Simulation summary

| compound | symmetry | method | remark | stiffness matrix element C44 [GPa] | Poisson's ratio from the Hill-averaged bulk and shear moduli | v_L (polycrystal) [km/s] | v_t (polycrystal) [km/s] | Debye temperature (elastic) [K] |
|---|---|---|---|---|---|---|---|---|
| BaCoF6 | No. 166 | PBEsol | doubtful | 17.72 | 0.319 | 4.269 | 2.199 | 309.3 |